First-principles data

## ZnMg6CaO8 (P4/mmm), neutral Mg-site vacancy (site 3 of 3), supercell size: 32 atoms
DD-RSH-CAM results
remark: doubtful
net spin magnetic moment per cell: 2 μ_B

## Ru4VSc3 (P4/mmm), substitutional Ta on the Sc site (14-fold site), substitution level 1/12
PET-OMAD-S (machine-learned potential) results
substitution energy E_sub: -0.35 eV

## Hf2VCN2 (P3m1), Zr substituting for Hf (next to 6 N), 1 in 8
r2SCAN meta-GGA results
remark: doubtful: the cells may differ in a second way, such as a distortion that only some of them made, so their differences needn't come from the stated change
cell length a: 3.169 Å
cell length c: 7.556 Å
avg. dopant–NN distance (6 neighbors): 2.243 Å
ΔV_atom/V_atom: 0.178 %

## Al (R-3m), (0001) surface, 14.0 Å film
r2SCAN meta-GGA results
computed bandgap: 0.00 eV
expt.: bulk Al (Fm-3m): band gap 0 eV (a metal, no gap)

## Fe2Sr2BaO6 (I4/mmm), (101) surface, 11.3-Å-thick slab
HISS results
remark: not the ground state
max. atomic spin moment ms: 4.066 μ_B

## In4Pd8Ti6ZrHfSb4 (C2)
HSE06 hybrid DFT results
remark: doubtful
electron effective mass m*: 0.86 m_0

## GdPd2SiGe (Cmcm)
DFT (PBEsol) results
density ρ: 8.999 g cm⁻³
mean NN distance: 2.541 Å
cell length a: 5.890 Å
cell parameter along the b axis: 10.01 Å
cell length c: 5.895 Å
mean nearest-neighbour (NN) distance of silicon for a coordination number of 5: 2.403 Å

## Pt4Ta (I4/m)
DFT (PBEsol) results
bulk modulus: 287 GPa